DFT (PBE) run on FeCoPtPdNi8 (Pm) finished: mean distance from Fe to its 12 nearest neighbours = 2.550 Å, mean distance from Co to its 12 nearest neighbours = 2.514 Å